{"formula": "Ni(UO2)2(PO4)2·12H2O", "sg": "P-1", "xc": "r2SCAN+U+rVV10", "other spins edge below the valence band top [eV]": 0.21, "other spins edge above the conduction band bottom [eV]": 0.00}
{"formula": "BaLaMn2S5", "sg": "P4/mmm", "xc": "r2SCAN", "formation energy [eV per atom]": -1.75}
{"formula": "Ni3Cu", "sg": "P4/mmm, no. 123", "xc": "r2SCAN", "mean Bader basin volume (Ni) [Å³]": 10.7, "mean Bader basin volume (Cu) [Å³]": 10.9}
{"formula": "Sr2CaPd4Sb3", "sg": "P-4m2, no. 115", "xc": "r2SCAN", "volume [Å³ per atom]": 23.9}
{"formula": "BaAgP", "sg": "I41md, no. 109", "xc": "r2SCAN+rVV10 shifted to the HSE06 gap", "refractive index at long wavelengths": 3.30, "electronic permittivity": 10.9, "refractive index at 589 nm": 4.11, "birefringence at long wavelengths": 0.276, "birefringence at 589 nm": 0.964, "onset of direct absorption at 1 per μm [eV]": 1.00}
{"formula": "LuZnSn2", "sg": "P4/nmm, no. 129", "xc": "r2SCAN", "volume [Å³ per atom]": 22.3}
{"formula": "YCr2O6", "sg": "P-31m, no. 162", "xc": "r2SCAN+U", "states at the Fermi level [per eV per atom]": 0.28}
{"formula": "NaLi2NpS4", "sg": "I-4m2, no. 119", "xc": "r2SCAN", "electron effective mass [electron masses]": 3.70}
{"formula": "CsZnScTe2Se", "sg": "Cmcm, no. 63", "xc": "r2SCAN+rVV10", "electrons per atom (filled shells, Te 5s)": 1.8, "band centre from the valence band top (filled shells, Te 5s) [eV]": -10.71, "electrons per atom (filled shells, Te 5p)": 4.9, "band centre from the valence band top (filled shells, Te 5p) [eV]": -1.97, "electrons per atom (filled shells, Se 4p)": 5.0, "band centre from the valence band top (filled shells, Se 4p) [eV]": -2.82}
{"formula": "La2MgRh3Sn4", "sg": "P-4m2, no. 115", "xc": "r2SCAN", "states at the Fermi level per eV per atom of its element (La 5d)": 0.76, "states at the Fermi level per eV per atom of its element (La 4f)": 0.092, "states at the Fermi level per eV per atom of its element (Rh 4d)": 0.69, "states at the Fermi level per eV per atom of its element (Sn 5s)": 0.028, "states at the Fermi level per eV per atom of its element (Sn 5p)": 0.51}
{"formula": "MgCoGaO4", "sg": "P4122, no. 91", "xc": "HSE06", "computed band gap [eV]": 4.09}
{"formula": "Fe11O12", "sg": "P-1, no. 2", "xc": "r2SCAN+U", "elastic constant (C24) [GPa]": -15.0, "elastic constant (C25) [GPa]": 2.7, "elastic constant (C26) [GPa]": 1.9, "elastic constant (C34) [GPa]": -1.2, "elastic constant (C35) [GPa]": 4.8, "elastic constant (C36) [GPa]": 6.1}
{"formula": "(NH4)2In2B2P4O16(OH)2", "sg": "P-1", "xc": "r2SCAN", "electrons per atom (filled shells, O 2p)": 5.0, "band centre from the valence band top (filled shells, O 2p) [eV]": -2.76}
{"formula": "SrSnTeO6", "sg": "P-31c, no. 163", "xc": "r2SCAN", "bulk modulus [GPa]": 99}
{"formula": "YPt4Ag", "sg": "F-43m", "xc": "r2SCAN", "mean Bader charge (Y) [e]": 1.89, "mean Bader charge (Pt) [e]": -0.50, "mean Bader charge (Ag) [e]": 0.13}
{"formula": "NaNiPaSe3", "sg": "Cmcm, no. 63", "xc": "r2SCAN", "electron density of states mass [m_e]": 26, "effective density of conduction states at 300 K [per cm³]": 3.4e+21, "distance to the next conduction band [eV]": 0.00, "hole mass [m_e]": 2.7, "hole density of states mass [m_e]": 7.1, "effective density of valence states at 300 K [per cm³]": 4.7e+20}
{"formula": "NiCu5Ga2", "sg": "P4/mmm", "xc": "r2SCAN", "field gradient Vzz (Ni) [×10²¹ V/m²]": -4.60, "field gradient's asymmetry (Ni)": 0.00, "quadrupole coupling size (Ni) [MHz]": 18.0, "highest NQR line (Ni) [MHz]": 9.01}
{"formula": "Sc2Zr", "sg": "R32, no. 155", "xc": "r2SCAN", "formation energy [eV per atom]": 0.01}
{"formula": "Ca3Ag2Al", "sg": "P4/mmm, no. 123", "xc": "r2SCAN", "unscreened plasma energy of free electrons [eV]": 5.34, "least unscreened plasma energy over polarisations [eV]": 4.48, "lowest plasmon [eV]": 10.47, "plasmonic quality −ε1/ε2 at 633 nm": 0.75, "sunlight absorbed by an opaque piece [%]": 32, "daylight through a 10 nm film [%]": 46}
{"formula": "Sr2Mg6Au3", "sg": "P-62m, no. 189", "xc": "r2SCAN", "width of hyperbolic range [eV]": 0.00, "mean interband ε2 from 800 to 2500 nm": 43}
{"formula": "LaCu2Ga", "sg": "R-3m", "xc": "r2SCAN", "interband ε2 (3 eV)": 7.5, "interband ε2 (5 eV)": 6.4}
{"formula": "C14H11NO4S", "sg": "P-1, no. 2", "xc": "r2SCAN + SOC", "valence spin splitting [meV]": 0.00, "valence spin splitting coefficient α [eV Å]": 0.00, "conduction spin splitting [meV]": 0.00, "conduction spin splitting coefficient α [eV Å]": 0.00}
{"formula": "In2NbBr4Cl2", "sg": "C2/m, no. 12", "xc": "r2SCAN+rVV10", "hole mass (at 16° from a) [m_e]": 1.1, "hole mass (along b) [m_e]": 3.0, "hole mass (at 16° from the normal to the ab plane) [m_e]": 3.9}
{"formula": "Zr2TiNi3PdAs4", "sg": "Pm, no. 6", "xc": "r2SCAN", "plasma frequency [eV]": 1.12, "rms Fermi velocity [×10⁵ m/s]": 2.03, "resistivity times mean free path [×10⁻¹⁶ Ω m²]": 87.0, "lowest plasma frequency [eV]": 0.89, "highest plasma frequency [eV]": 1.27, "resistivity times mean free path along best axis [×10⁻¹⁶ Ω m²]": 71.8}